Calculated properties

crystal  system  theory  remark  reaction energy from separated reactants to separated products [eV]
HfO2/SiO2 on Si(110)  Si dangling bond (backed by three Si, a centre of the Pb family) near the interface, 0.8 Å into the Si from interface 4, the lower (110) face of Si against SiO2, total charge 0, reaction: Si• + H2 → Si-H + H  HSE06  one path at one site in one model; this method missed its lab check  1.17
threefold-coordinated Si atom (C_3≡Si•) near the interface of SiO2 on polar 4H-SiC faces  0.8 Å into the 4H-SiC from interface 1, the Si face, (0001), of 4H-SiC against SiO2, total charge 0, reaction: Si• + HCl → Si-Cl + H  HISS  one path at one site in one model; an end point may not be fully relaxed; not checked against measurements  1.56